GFN1-xTB (tight binding) run on aluminum gallium nitride AlGa₅N₆ [Cm] (remark: without LO-TO splitting) finished: highest optical phonon frequency at Γ = 514 cm⁻¹
PBE run on InTl₂SbS₄ [P4̄2c] finished: formation energy per atom = -0.23 eV atom⁻¹
SevenNet-0 (machine-learned potential) run on TiTaSiGe [Pm] finished: lowest q = 0 optical phonon frequency ν_opt (minus sign if imaginary) = 74.01 cm⁻¹
LDA run on La-Fe compound LaFe₅ [P6/mmm] finished: net magnetic moment μ = 1.85 μ_B/atom
TPSS run on Ga4PbSi [R3m], -1% uniaxial strain along [0001] finished: density of states N(E) averaged over approximately E_F ± 0.2 eV = 0.417 states/eV per atom
Stillinger-Weber (force field) run on W₂S₃Se, freestanding sheet, +3% in-plane biaxial strain finished: elastic strain energy = 23.46 meV atom⁻¹, avg. in-plane σ_2D (tension > 0) = 4.035 N/m
PBEsol run on Ir-Co compound IrCo₅ [C2/m] finished: net magnetic moment μ = 1.33 μ_B/atom
PBE+D3(BJ) run on tantalum tungsten sulfide TaWS₄ [Cm], under uniaxial strain of +1.2% in the [100] direction finished: elastic strain energy = 0.339 meV atom⁻¹, uniaxial stress σ (positive in tension) = 0.678 GPa
MACE-MPA-0 (machine-learned potential) run on Al₄P₂BiSb [Pmm2], under uniaxial strain of +2.4% in the [010] direction (remark: without LO-TO splitting) finished: highest optical phonon frequency at Γ = 356 cm⁻¹
PET-OMat-S (machine-learned potential) run on HfTiSiGe [Pm] (remark: without LO-TO splitting) finished: highest optical phonon frequency at Γ = 363 cm⁻¹
PBE run on hafnium lead oxide HfPbO₄ [Cmmm] (remark: doubtful) finished: calculated energy gap = 0.69 eV
PBE run on lead cadmium sulfide PbCdS₂ [P3m1] finished: volume = 31.0 A^3/atom